optB88-vdW gives Co5Ga3 (Cmmm, no. 65) a magnetic moment per atom of 0.51 Bohr magnetons per atom.
HSE12 predicts that HfTi2Cr2N5 (R3m, no. 160) (+2.4% biaxial strain in the (0001) plane, other dimensions held) has a magnetic moment per atom of 0.55 Bohr magnetons per atom.
r2SCAN meta-GGA gives TaFeNi2 (P4/mmm, no. 123) a magnetic moment per atom of 0.22 Bohr magnetons per atom.
HSE06 hybrid DFT gives CrTi5ZrN7 (R3m, no. 160) a magnetic moment per atom of 0.15 Bohr magnetons per atom.
HSE06 hybrid DFT predicts that Sc4TiCd5 (P4/mmm, no. 123) (+1% biaxial strain in the (110) plane) has a magnetic moment per atom of 0.13 Bohr magnetons per atom.
DFT (PBEsol) gives Ti4CrN4 (I4/m) (+1.2% biaxial strain in the (001) plane) a magnetic moment per atom of 0.04 Bohr magnetons per atom.
DFT (PBEsol) gives Pb2CuFeO3S (P4/nmm, no. 129) (remark: doubtful: a reported test of magnetic order or of stability may not show what is said of it) a magnetic moment per atom of 0.52 Bohr magnetons per atom.
HSE06 hybrid DFT predicts that Ba3ScCo2O9 (P-3m1, no. 164) (remark: doubtful: the run may have ended in a false, metastable or unconverged electronic or spin state) has a magnetic moment per atom of 0.20 Bohr magnetons per atom.